Simulation summary

Q: What does r2SCAN+rVV10 give for a Si dangling bond back-bonded to three N atoms near the interface of Si3N4 on the polar faces of GaN (5.1 Å into the amorphous Si3N4 from interface 2, the N face, (000-1), of GaN against Si3N4, total charge 0, reaction: Si-H + H′2 → Si-H′ + HH′) (remark: one path at one site in one model; not checked against measurements)?
A: The energy of the initial state relative to the neutral passivated site alone and H2 in the gas is 0.34 eV and the energy of the final state relative to the neutral passivated site alone and H2 in the gas is 0.34 eV.

Task: estimate the HSE06 result for a Si dangling bond back-bonded to three O atoms near the Si(001)/SiO2 interface, model 3 (3.6 Å into the amorphous SiO2 from interface 2, total charge 0, reaction: Si-H + H′2 → Si-H′ + HH′) (remark: one path at one site in one model; this method missed its lab check).
Answer: energy of the initial state relative to the neutral passivated site alone and H2 in the gas 0.37 eV, energy of the transition state relative to the neutral passivated site alone and H2 in the gas 2.72 eV and energy of the final state relative to the neutral passivated site alone and H2 in the gas 0.02 eV

Task: estimate the r2SCAN+rVV10 result for an N dangling bond (backed by two Si) near the interface of Si3N4 on the polar faces of Al0.25Ga0.75N (3.3 Å into the amorphous Si3N4 from interface 1, the metal face, (0001), of Al0.25Ga0.75N against Si3N4, total charge 0, reaction: N-H + H′2 → N-H′ + HH′) (remark: one path at one site in one model; not checked against measurements).
Answer: energy of the initial state relative to the neutral passivated site alone and H2 in the gas 0.34 eV, energy of the transition state relative to the neutral passivated site alone and H2 in the gas 2.16 eV and energy of the final state relative to the neutral passivated site alone and H2 in the gas 0.34 eV

Task: estimate the HISS result for a Si dangling bond with two Ge back bonds and one Si back bond near the interface between a HfO2/SiO2 stack and Si0.75Ge0.25(001) strained to the Si lattice constant (0.6 Å into the Si0.75Ge0.25 from interface 4, the lower (001) face of Si0.75Ge0.25 against SiO2, total charge 0, reaction: Si-H + H′2 → Si-H′ + HH′) (remark: one path at one site in one model; the same calculation in HSE06 missed its lab check).
Answer: energy of the initial state relative to the neutral passivated site alone and H2 in the gas 0.31 eV and energy of the final state relative to the neutral passivated site alone and H2 in the gas 0.31 eV

Task: estimate the RPBE result for an N dangling bond (backed by two Si) near the interface of Si2N2O on Si(001) (4.7 Å into the amorphous Si2N2O from interface 2, total charge 0, reaction: N-H + H′2 → N-H′ + HH′) (remark: one path at one site in one model; not checked against measurements).
Answer: energy of the initial state relative to the neutral passivated site alone and H2 in the gas 1.17 eV, energy of the transition state relative to the neutral passivated site alone and H2 in the gas 3.77 eV and energy of the final state relative to the neutral passivated site alone and H2 in the gas 1.17 eV